DFT results

| Formula | Space group | Case | Theory | Remark | Result |
|---|---|---|---|---|---|
| F6 Hf1 Sn1 | Fm-3m, #225 | - | PET-MAD-S 1.6 (machine-learned potential) | without LO-TO splitting | ω_max(Γ) 619 cm^-1 |
| Cd1 O6 Ru1 Sr2 | C2/m, #12 | - | MACE-MPA-0 (machine-learned potential) | - | lowest zone-centre optic mode frequency (negative when imaginary) 63.17 cm^-1 |
| Al5 Co1 La1 | P4/mmm, #123 | - | HSE06 | - | average volume per atom 18.3 Å³/atom |
| Ag1 Br6 Fr2 Lu1 | Fm-3m, #225 | - | B3PW91 | - | calculated energy band gap 4.55 eV |
| CsCl-type LiPd | Pm-3m | +1% biaxial strain in the (111) plane | r²SCAN | - | lowest zone-centre optic mode frequency (negative when imaginary) 362.5 cm^-1 |
| VIr | Pmma | - | HSE06 | - | calculated energy band gap 0.00 eV |
| As1 Ga6 N5 | P31m, #157 | - | PBEsol | without LO-TO splitting | ω_max(Γ) 641 cm^-1 |
| lithium hexachlorozirconate | R-3, #148 | - | r2SCAN+D3(BJ) | - | average volume per atom 22.4 Å³/atom |
| Rh1 Si2 V5 | P-4m2, #115 | - | SOGGA | - | DOS within ~0.2 eV of EF 0.697 states/eV per atom |
| Al4 Ge4 Sc3 Y1 | Cm, #8 | - | PET-MAD-S 1.6 (machine-learned potential) | - | transverse sound velocity vt of the polycrystalline aggregate 3.423 km s⁻¹; Debye temperature (elastic) 427.6 K |
| In1 S1 Se1 | P2_1/c, #14 | - | TASK | - | me* 0.63 m0 |
| Ca1 La2 O6 Zr1 | R-3, #148 | - | r²SCAN | - | hole effective mass (harmonic mean over directions) 2.009 m0; Voigt–Reuss–Hill shear modulus 57.53 GPa; Young's modulus E in the Hill approximation 145.6 GPa; elastic constant C11 225.8 GPa; elastic constant C12 101.2 GPa |
| Al3 Cu4 Ti1 | P4/mmm, #123 | - | HSEsol | - | average volume per atom 13.1 Å³/atom |
| Mg4 Sc1 Sr1 | F-43m, #216 | +2.4% [110] uniaxial strain, lateral dimensions fixed | r²SCAN | - | lowest zone-centre optic mode frequency (negative when imaginary) 109.2 cm^-1 |
| Mg1 Nb2 Si2 | P4/mbm, #127 | - | PBEsol | - | formation energy -0.49 eV atom⁻¹ |
| MgBe2Zn2S5 | R3m | - | r²SCAN | - | average volume per atom 18.1 Å³/atom |